Calculated properties

4H-CSi(10-10) surface (P63mc, no. 186) (5.3 Å film with H-terminated surfaces) was studied in BLYP (remark: doubtful: it includes the strain energy of another functional's geometry), where its excess energy per unit surface area vs. the bulk and free H2 molecules equals -0.222 J/m2.